## triclinic yttrium scandium indium nitride YSc2In2N5 (#1)
PBE0+D3(BJ)-ATM results
remark: doubtful: it includes the strain energy of another functional's geometry
energy relative to the C2/m order: 6.906 meV/atom

## monoclinic yttrium scandium nitride YScN2 (#12), atomic ordering with R-3m symmetry
GGA-PBEsol results
energy relative to the C2/m order: -9.433 meV/atom

## triclinic scandium gallium aluminum nitride ScGa2Al2N5 (#1)
HSE06 results
remark: doubtful: it includes the strain energy of another functional's geometry
energy relative to the C2/m order: 12.67 meV/atom

## orthorhombic ordered W0.25Mo0.75N (#42)
SCAN results
remark: doubtful: it includes the strain energy of another functional's geometry
energy relative to the C2/m order: -0.375 meV/atom

## Pb4S3Te (P1)
PET-OMAD-S (machine-learned potential) results
energy relative to the C2/m order: -0.009 meV/atom

## monoclinic ordered Sn0.5Ge0.5Se2 (#5)
PBE+D3(BJ) results
energy relative to the C2/m order: 0.874 meV/atom

## triclinic ordered Cd0.75Zn0.25O (#1)
PBE0 results
remark: doubtful: it includes the strain energy of another functional's geometry
energy relative to the C2/m order: -4.989 meV/atom

## tetragonal ordered Sc0.5In0.5N (#123)
GGA-PBE results
energy relative to the C2/m order: 21.87 meV/atom

## Hf2CN (C2/m), P-3m1 order
PET-OMAD-S (machine-learned potential) results
energy relative to the C2/m order: 4.583 meV/atom

## monoclinic ordered Mg0.5Zn0.5O (#15)
WC results
remark: doubtful: it includes the strain energy of another functional's geometry
energy relative to the C2/m order: -0.458 meV/atom

## SnGeTe2 (Cm)
HSE06 results
remark: doubtful: it includes the strain energy of another functional's geometry
energy relative to the C2/m order: -34.08 meV/atom

## monoclinic ordered PbS0.5Te0.5 (#12), atomic ordering with R-3m symmetry
LDA results
remark: doubtful: it includes the strain energy of another functional's geometry
energy relative to the C2/m order: -19.38 meV/atom

## monoclinic ordered PbS0.5Se0.5 (#15)
PBEsol0 results
remark: doubtful: it includes the strain energy of another functional's geometry
energy relative to the C2/m order: -0.005 meV/atom

## orthorhombic MoSeTe (#44), ordered Imm2 structure with 65% unlike-atom pairs
PBE+D2 results
remark: doubtful: it includes the strain energy of another functional's geometry
energy relative to the C2/m order: -2.656 meV/atom

## monoclinic ordered Hf0.75Zr0.25Se2 (#10)
LDA results
remark: doubtful: it includes the strain energy of another functional's geometry
energy relative to the C2/m order: 0.108 meV/atom

## Na2ZnSnO4 (P-1)
GGA-PBEsol results
energy relative to the C2/m order: -2.593 meV/atom

## monoclinic Ti2CN (#8)
GFN1-xTB (tight binding) results
energy relative to the C2/m order: 2.293 meV/atom

## K2ClBr (Cm)
r²SCAN results
energy relative to the C2/m order: -0.794 meV/atom

## ZrTiN2 (Cm)
PET-OMat-S (machine-learned potential) results
energy relative to the C2/m order: 3.415 meV/atom

## triclinic sodium calcium zirconium oxide Na2CaZrO4 (#1)
PW91 results
remark: doubtful: it includes the strain energy of another functional's geometry
energy relative to the C2/m order: 7.676 meV/atom

## orthorhombic strontium hafnium zirconium oxide Sr2HfZrO6 (#51)
GGA-PBE results
remark: doubtful: it includes the strain energy of another functional's geometry
energy relative to the C2/m order: 0.734 meV/atom

## monoclinic ordered Hf0.5Ti0.5N (#8)
LDA results
remark: doubtful: it includes the strain energy of another functional's geometry
energy relative to the C2/m order: -0.576 meV/atom

## Ti2CrN3 (Immm)
PW91 results
remark: doubtful: it includes the strain energy of another functional's geometry
energy relative to the C2/m order: -11.92 meV/atom

## triclinic yttrium scandium indium nitride YScIn2N4 (#1)
LDA results
energy relative to the C2/m order: 15.41 meV/atom